Computed values

crystal	case	theory	remark	¹⁷O isotropic hyperfine coupling constant [MHz]	oxygen-17 principal hyperfine parameter A of smallest magnitude [MHz]	¹⁷O hyperfine tensor eigenvalue of second-largest magnitude [MHz]	principal value of A(¹⁷O) with the largest magnitude [MHz]
low-density amorphous InGaZnO4 (5.24 g/cm³)	O atom (neighbours Ga at 1.87 Å (which has 4 O), Ga at 1.87 Å (4 O), In at 2.20 Å (3 O); 3.92 Å from the defect) at an O vacancy holding one H (charge 0; as H on metal; the missing O was bonded to 1 In and 2 Zn; nearest metals Zn at 1.6 Å, Zn at 2.0 Å, In at 2.1 Å, Zn at 3.8 Å and In at 4.0 Å)	r2SCAN	not checked against measurements; a learned potential made the glass; it may ionize in a larger cell; this form is never the stable one in HSE06	-115	-108	-108	-130